Compound; Case; Functional; Remark; Surface energy (mean of both faces, relative to the crystal and free HF at 0 K) [J/m2]; Energy relative to the bulk monoclinic (P21/c) phase and free HF at 0 K [meV per cation]; Energy of the crystal that it was cut from relative to the bulk monoclinic (P21/c) phase [meV per cation]
free-standing Hf0.5Zr0.5O2 slab (parent phase: antipolar orthorhombic Pbca, orientation: (010), cation layers: 6); hkl relative to a 10.0 Å × 5.2 Å × 5.1 Å cell, alternating Hf and Zr cation planes, each surface covered with 2 HF per 51 Å² cell; LDA on r2SCAN+rVV10 geometries; not checked against measurements; 0.13; 60.4; 26.8